{"formula": "YSc2AlN4", "sg": "P2/m", "xc": "MACE-MPA-0 (machine-learned potential)", "remark": "doubtful: the cell and its end members may not have kept one structure", "energy of mixing from YSc3N4 and YAl3N4 in the Cmmm structure [meV/atom]": 77.14}